First-principles data

Within PET-MAD-S 1.6 (machine-learned potential), HfO₆Pb₂Sn [R3m] is found to have a cell volume per atom of 14.1 Å3/atom.

Within PBE+D3(BJ), Al3Ga3N4As2 [Amm2] is found to have a cell volume per atom of 14.8 Å3/atom.

CuMo [R3̄m] was studied in PBE, where its cell volume per atom equals 14.3 Å3/atom.

WMoO6 [Cmm2] (at 3 GPa) was studied in PBE, where its cell volume per atom equals 14.1 Å3/atom.

InPtSn [F4̄3m] (+3.6% uniaxial strain along [001]) was studied in PET-MAD-S 1.6 (machine-learned potential), where its cell volume per atom equals 22.3 Å3/atom.

AsGa₇P₆ [Imm2] (-2% uniaxial strain along [100]) was studied in GFN1-xTB (tight binding), where its cell volume per atom equals 22.5 Å3/atom.

Ni₃Pt [Fm3̄m] was studied in MACE-MPA-0 (machine-learned potential), where its cell volume per atom equals 12.3 Å3/atom.

Within SevenNet-0 (machine-learned potential), Hf₂Ni₂Sn [P4/mbm] (+0.5% uniaxial strain along [001]) is found to have a cell volume per atom of 17.0 Å3/atom.